Simulation summary

rhombohedral Sc3CoNi8 (R3m) was studied in r2SCAN, where its electrons per atom (filled shells, Sc 3d) equals 2.0, its band centre from the Fermi level (filled shells, Sc 3d) equals -2.37 eV, its electrons per atom (filled shells, Co 3d) equals 7.7, its band centre from the Fermi level (filled shells, Co 3d) equals -2.07 eV, its electrons per atom (filled shells, Ni 3d) equals 8.9 and its band centre from the Fermi level (filled shells, Ni 3d) equals -2.06 eV.
Within r2SCAN, hexagonal Y2Ru3Ga (P6_3/mmc) is found to have an absorption of a small sphere in water (400 to 700 nm) of 13 μm²/μm³ and an absorption of a small sphere in water (700 to 1350 nm) of 4.0 μm²/μm³.
ZrMnRh2 (Fm-3m) was studied in r2SCAN, where its magnetisation equals 0.90 T and its spin polarisation at Fermi level equals 10 %.
Within HSE06, monoclinic SrPbBr4 (P2/m) is found to have a calculated band gap of 4.05 eV.
Hf2ZrZn9 (R-3m) was studied in r2SCAN, where its mean Bader charge (Hf) equals 1.23 e, its mean Bader charge (Zr) equals 1.35 e and its mean Bader charge (Zn) equals -0.42 e.
Within r2SCAN+U, triclinic Cu2CoFe3(PO4)6 (P1) is found to have a magnetisation of 0.19 T and a spin polarisation at Fermi level of 85 %.
monoclinic ordered Ba0.5Sr1.5Ir (C2/m) was studied in r2SCAN+rVV10, where its states at Fermi level with spin-orbit coupling equals 0.66 per eV per atom.
Within r2SCAN, La2CuS4 (P21/m) is found to have a band centre from the Fermi level (filled shells, S 3p) of -3.26 eV.